Simulation summary

Compound	Space group	Theory	Result
MnRhSn	P6₃/mmc	r2SCAN	states at the Fermi level per eV per atom of its element (Mn 3d) 0.25; states at the Fermi level per eV per atom of its element (Rh 4d) 0.41; states at the Fermi level per eV per atom of its element (Sn 5s) 0.040; states at the Fermi level per eV per atom of its element (Sn 5p) 0.30
CaRhAl₄Si₂	P4/mmm	r2SCAN	states at the Fermi level per eV per atom of its element (Ca 3d) 0.13; states at the Fermi level per eV per atom of its element (Rh 4d) 0.096; states at the Fermi level per eV per atom of its element (Al 3p) 0.16; states at the Fermi level per eV per atom of its element (Si 3p) 0.11